First-principles data

We ran r²SCAN+D3(BJ)-ATM on Ba₄SnGe₃O₁₂ (P1) and found that its hole effective mass (harmonic mean over directions) is 3.094 m0.